Calculated properties

formula & symmetry & system & functional & remark & principal ²⁹Si hyperfine value (smallest in size) [MHz] & principal ²⁹Si hyperfine value (middle in size) [MHz] & principal ²⁹Si hyperfine value (largest in size) [MHz] \\
\hline
low quartz (SiO$_2$) & - & interstitial C (C$_\text{i}$), charge -1, spin 1/2, about C1 symmetry, nucleus: Si with 5 O at 1.64 to 1.84 Å, 3.01 Å from the atom with the most spin & HSE06 hybrid DFT & the isotropic part lacks core polarization & -30.9 & -31.1 & -40.7 \\
Si & - & interstitial Fe adjacent to Sn on a lattice site (Fe$_\text{i}$–Sn$_\text{Si}$), charge +1, spin 3/2, about C2v symmetry, nucleus: Si with 4 Si at 2.34 to 2.41 Å and 1 Fe at 2.77 Å, 2.77 Å from the atom with the most spin, mean of 4 alike & HSE06 hybrid DFT & the isotropic part lacks core polarization & -4.48 & -5.03 & -5.76 \\
4H-SiC & P63mc & Fe on Si's site, 4H polytype, charge -2, spin 2, on the hexagonal site of Si, about Cs symmetry, nucleus: Si with 4 C at 1.81 to 1.91 Å, 3.08 Å from the atom with the most spin & HSE06 hybrid DFT & sensitive to the k-mesh; the isotropic part lacks core polarization & -4.44 & -5.10 & -6.45 \\
β-Si$_3$N$_4$ & #176 & interstitial Ta (Ta$_\text{i}$), charge +3, spin 1, about S6 symmetry, nucleus: Si with 4 N at 1.72 to 1.75 Å, 4.55 Å from the atom with the most spin, mean of 6 alike & HSE06 hybrid DFT & the isotropic part lacks core polarization & -0.16 & -0.34 & -0.65 \\